Calculated properties

CuSnF6 in P-1 by r²SCAN -> magnetic moment 0.12 μ_B/atom
CeC2, (110) surface slab, about 10 Å thick, with strontium in place of the outermost cerium by vdW-DF2 -> magnetic moment 0.09 μ_B/atom
Mn2Ga3(100) slab in P4/m, 9.0 Å thin film by PBEsol -> magnetic moment 1.04 μ_B/atom
ScCoFeGe2 in I-4m2, (100) surface, 5.8 Å film by PBEsol -> magnetic moment 0.29 μ_B/atom
TiCo2Sn(110) slab in P4/mmm, 6.5 Å thin film by LDA -> magnetic moment 0.00 μ_B/atom
Rb2LiCrBr6(10-10) slab in P-3m1, 12.6 Å thin film by MS1 -> magnetic moment 0.30 μ_B/atom
Pd4Ni in I4/mmm, (001) surface, 9.3 Å film by PBEsol (remark: doubtful: two programs disagree under PBEsol) -> magnetic moment 0.39 μ_B/atom
CoPdCuSn(11-20) slab in P3m1, 3.9 Å thin film by r²SCAN -> magnetic moment 0.52 μ_B/atom
PuIn in P4/mmm by BLYP -> magnetic moment 2.79 μ_B/atom
YMn2Ga4(101) slab in I4/mmm, 12.1 Å thin film by HSE06 -> magnetic moment 1.07 μ_B/atom
Cs2RbCr3Se6 in Cm by r²SCAN -> magnetic moment 0.75 μ_B/atom
Ni4Zn, (110) film, about 12 Å thick ({210} on the underlying cubic axes), with Pt for the outermost Ni by HISS -> magnetic moment 0.55 μ_B/atom
Np2Se5(001) slab in P42/nmc, 15.5 Å thin film by r²SCAN (remark: doubtful: the k-mesh, or the interpolation on it, may be too coarse) -> magnetic moment 0.97 μ_B/atom
Cs2AgFeCl6 double perovskite(110) slab, 7.1 Å thin film by AM05 (remark: not the ground state) -> magnetic moment 0.50 μ_B/atom
MnPtPdNi5 in P4/mmm by r²SCAN -> magnetic moment 1.00 μ_B/atom
Co3AgCu2(11-20) slab in P3m1, 6.4 Å thin film by HSE06 -> magnetic moment 1.00 μ_B/atom
MnPd4 in I4/m, (110) surface, 4.3 Å film by r²SCAN+SOC (remark: not the ground state) -> magnetic moment 1.05 μ_B/atom
V2TiO5(001) slab in Cmcm, 14.6 Å thin film by HSE06 -> magnetic moment 0.50 μ_B/atom
Hf2Au3, (110) surface slab, about 7 Å thick, with copper in place of the outermost gold by PBEsol -> magnetic moment 0.10 μ_B/atom
Gd2CoAl4Ge2 in I4/mmm by r²SCAN -> magnetic moment 1.59 μ_B/atom
V2Fe3Si in P63/mmc, (10-10) surface, 4.0 Å film by r²SCAN+rVV10 (remark: doubtful) -> magnetic moment 0.99 μ_B/atom
Hf2FeCu(110) slab in Fm-3m, 4.5 Å thin film by r²SCAN+rVV10 -> magnetic moment 0.06 μ_B/atom
Fe4Co5(110) slab in I4/mmm, 11.9 Å thin film by EV93 -> magnetic moment 2.21 μ_B/atom
RuIr3Co2 in P-1 by vdW-DF-cx (remark: not the ground state) -> magnetic moment 0.29 μ_B/atom
ErAgTe2(001) slab in P-421m, 9.4 Å thin film by PBEsol+U -> magnetic moment 0.73 μ_B/atom
Nb4Mo3Fe in Pmmm by BEEF-vdW -> magnetic moment 0.05 μ_B/atom
ZrTaCoSi2 in I-4m2 by HSE06 -> magnetic moment 0.44 μ_B/atom
Sc2TiMnSi2(001) slab in P-4m2, 7.0 Å thin film by PBEsol -> magnetic moment 0.20 μ_B/atom
CrRh4, (110) surface slab, t_film ≈ 13 Å, surface ∥ parent {210}_cubic, outermost Rh → Ir by LDA -> magnetic moment 0.00 μ_B/atom
CaV3O8(110) slab in C2/m, 4.7 Å thin film by r²SCAN+rVV10 -> magnetic moment 0.08 μ_B/atom
Fe4Pt(110) slab in I4/m, 4.6 Å thin film by PBEsol -> magnetic moment 2.39 μ_B/atom
BaOsF6 in R-3 by HISS -> magnetic moment 0.25 μ_B/atom